First-principles data

r²SCAN+D3(BJ)-ATM+SOC gives Y8Ti(101) (I4/mmm) (8.8-Å-thick slab) an average DOS within approximately ±0.2 eV of the Fermi level of 1.629 states/eV per atom.
HSEsol predicts that CaNiPN(100) (P4/nmm) (5.4-Å-thick slab) has an average DOS within approximately ±0.2 eV of the Fermi level of 0.251 states/eV per atom.
r²SCAN gives VMoMnFeAl (R3m) an average DOS within approximately ±0.2 eV of the Fermi level of 0.490 states/eV per atom.
LDA predicts that WReS2Se2 (Cm) has an average DOS within approximately ±0.2 eV of the Fermi level of 0.383 states/eV per atom.